Calculated properties

When tetragonal TiNi6Ga (space group P4/mmm) is calculated with LDA, the density of states within about 0.2 eV of the Fermi energy is 0.793 states/eV per atom.
We ran rVV10 on hexagonal Ti4AlSnC2 (space group P-6m2) and found that its density of states within about 0.2 eV of the Fermi energy is 0.373 states/eV per atom.
We ran LAK on cubic HfPd7 (space group Fm-3m) (at 3 GPa) and found that its density of states within about 0.2 eV of the Fermi energy is 0.774 states/eV per atom.
When monoclinic NiCuAl4 (space group C2/m) is calculated with PBEsol, the density of states within about 0.2 eV of the Fermi energy is 0.414 states/eV per atom.
When tetragonal ScPd6Sb (space group P4/mmm) ((100) biaxial strain, ε_∥ = +2.4%, ε_⊥ = 0) is calculated with r2SCAN, the density of states within about 0.2 eV of the Fermi energy is 0.359 states/eV per atom and the mean in-plane stress σ_∥ (positive = tensile) is 7.698 GPa.
When hexagonal CeZnIn (space group P63/mmc) (biaxial ε_∥ = +2.25%, (11-20) plane) is calculated with mBEEF, the density of states within about 0.2 eV of the Fermi energy is 1.352 states/eV per atom, the spin polarization near the Fermi level is 62.87 % and the largest single-site spin moment (m_max) is 1.148 μ_B.
When tetragonal Al2Y3 (space group P4/mmm) (at 6 GPa) is calculated with LDA, the density of states within about 0.2 eV of the Fermi energy is 0.669 states/eV per atom.
When hexagonal Fe6CGe2 (space group P-62m) is calculated with PBEsol+SOC, the density of states within about 0.2 eV of the Fermi energy is 0.789 states/eV per atom, the largest single-site spin moment (m_max) is 2.167 μ_B and the largest orbital moment magnitude on any atom is 0.059 μ_B.
We ran r2SCAN+rVV10 on monoclinic Al3AsSeS2 (space group Cm) and found that its density of states within about 0.2 eV of the Fermi energy is 0.385 states/eV per atom.
When CaIrPd (space group Imma) is calculated with BLYP, the density of states within about 0.2 eV of the Fermi energy is 0.624 states/eV per atom.
We ran BEEF-vdW on orthorhombic IrCoRhAl4 (space group Amm2) (biaxial ε_∥ = -1%, (001) plane) and found that its density of states within about 0.2 eV of the Fermi energy is 0.423 states/eV per atom, its E(ε) − E(0) is 3.162 meV/atom and its mean in-plane stress σ_∥ (positive = tensile) is -3.483 GPa.
When rhombohedral Y4Zn3Ga (space group R-3m) (at 3 GPa) is calculated with LDA, the density of states within about 0.2 eV of the Fermi energy is 0.974 states/eV per atom.
When monoclinic AgCu5 (space group P2/m) is calculated with optB88-vdW+SOC, the density of states within about 0.2 eV of the Fermi energy is 0.271 states/eV per atom.
When tetragonal CaLaIr4As4 (space group P4/mmm) is calculated with HSE06, the density of states within about 0.2 eV of the Fermi energy is 0.310 states/eV per atom.
We ran r2SCAN on cubic CaAlBr6 (space group Fm-3m) and found that its density of states within about 0.2 eV of the Fermi energy is 0.957 states/eV per atom.
We ran HSE06 on tetragonal Au2CuPbSe4 (space group I-42m) and found that its density of states within about 0.2 eV of the Fermi energy is 0.420 states/eV per atom.
We ran PBEsol on rhombohedral CsDyO2 (space group R-3m) (in the RbDyO2 lattice) (remark: doubtful: the average over energy may be far from the value at the Fermi level itself, and can even change the other way) and found that its density of states within about 0.2 eV of the Fermi energy is 1.246 states/eV per atom.
When rhombohedral Sc4PtNi2In (space group R-3m) is calculated with r2SCAN+rVV10, the density of states within about 0.2 eV of the Fermi energy is 0.606 states/eV per atom.
When trigonal Ti3TaZn2C2 (space group P3m1) is calculated with r2SCAN, the density of states within about 0.2 eV of the Fermi energy is 0.535 states/eV per atom, the Voigt–Reuss–Hill shear modulus is 86.10 GPa, the Hill Young's modulus E_H is 215.5 GPa, the elastic stiffness constant C11 is 304.0 GPa, the elastic stiffness constant C12 is 73.43 GPa and the elastic stiffness constant C13 is 79.65 GPa.
When CrSi (space group P213) (+3% biaxial strain in the (111) plane) is calculated with PBEsol (remark: doubtful: the average over energy may be far from the value at the Fermi level itself, and can even change the other way), the density of states within about 0.2 eV of the Fermi energy is 1.117 states/eV per atom.
When MgLi3 (space group Pm-3m) is calculated with LDA, the density of states within about 0.2 eV of the Fermi energy is 0.462 states/eV per atom.
When rhombohedral RuRh2CoAl4 (space group R-3m) is calculated with HSE06, the density of states within about 0.2 eV of the Fermi energy is 0.133 states/eV per atom.
We ran WC on orthorhombic VRh (space group Cmmm) ((001) biaxial strain, ε_∥ = -3%, ε_⊥ = 0) and found that its density of states within about 0.2 eV of the Fermi energy is 0.704 states/eV per atom and its Fermi velocity averaged over the Fermi surface is 2.802 10⁵ m/s.
When orthorhombic ZrRh6Au2 (space group Immm) is calculated with r2SCAN, the density of states within about 0.2 eV of the Fermi energy is 1.124 states/eV per atom.
We ran LDA on Hf2MoPt (space group P4/mmm) and found that its density of states within about 0.2 eV of the Fermi energy is 0.662 states/eV per atom and its Fermi velocity averaged over the Fermi surface is 4.080 10⁵ m/s.
When orthorhombic MgZr7 (space group Immm) is calculated with PBEsol, the density of states within about 0.2 eV of the Fermi energy is 0.897 states/eV per atom.
We ran AM05 on monoclinic Ag3Pd2Sn (space group C2) (at 2.5 GPa) and found that its density of states within about 0.2 eV of the Fermi energy is 0.349 states/eV per atom.
When hexagonal Sc4InSnC2 (space group P-6m2) (in the Ti4InSnC2 lattice) is calculated with PBEsol, the density of states within about 0.2 eV of the Fermi energy is 0.459 states/eV per atom, the Voigt–Reuss–Hill shear modulus is 85.91 GPa, the Hill Young's modulus E_H is 226.5 GPa, the elastic stiffness constant C11 is 302.0 GPa, the elastic stiffness constant C12 is 165.4 GPa and the elastic stiffness constant C13 is 141.3 GPa.
We ran PBEsol on orthorhombic Nb3CN2 (space group Immm) and found that its density of states within about 0.2 eV of the Fermi energy is 0.423 states/eV per atom.
When orthorhombic Fe5Co2Ni (space group Cmm2) (under uniaxial strain of +1% in the [100] direction) is calculated with PBEsol, the density of states within about 0.2 eV of the Fermi energy is 1.158 states/eV per atom, the spin polarization near the Fermi level is -33.66 %, the largest single-site spin moment (m_max) is 2.395 μ_B, the E(ε) − E(0) is 0.287 meV/atom and the uniaxial stress σ (positive in tension) is 0.800 GPa.
We ran MS1 on rhombohedral ordered Ba0.5Sr0.5Ni3 (space group R-3m) (at 4 GPa) and found that its density of states within about 0.2 eV of the Fermi energy is 0.784 states/eV per atom.
We ran PBEsol on orthorhombic VCrB2 (space group Amm2) (biaxial ε_∥ = +0.75%, (001) plane) and found that its density of states within about 0.2 eV of the Fermi energy is 0.567 states/eV per atom, its Fermi velocity averaged over the Fermi surface is 3.451 10⁵ m/s, its E(ε) − E(0) is 1.992 meV/atom and its mean in-plane stress σ_∥ (positive = tensile) is 4.929 GPa.